Formula; Symmetry; Method; Remark; Energy relative to the composition-weighted average of CdTiN2 and MgTiN2 in their Pna21 forms [meV/atom]
MgCd3Ti4N8; P1; HSE; doubtful: the cell and its end members may not have kept one structure; 13.07
monoclinic Ti2CdMgN4; Pc, monoclinic; PET-OMat-S+D3(BJ) (machine-learned potential); doubtful: the cell and its end members may not have kept one structure; 28.61